Computed values

Calculations on an O atom (neighbours Ga at 1.88 Å (which has 5 O), Zn at 2.00 Å (5 O), In at 2.10 Å (5 O), In at 2.17 Å (5 O)) in amorphous InGaZnO4 (a-InGaZnO4) (no defects, quench #1, broadening = 1 eV, energy calibrated to expt. ZnO peak) with r2SCAN with half a core hole (remark: not checked against measurements; a learned potential made the glass) yield an O K-edge XANES peak height (absolute cross section, peak 1 of 2) of 0.68 Mb and an absolute height of the 2nd of 2 peaks in the oxygen K-edge absorption spectrum of 1.32 Mb.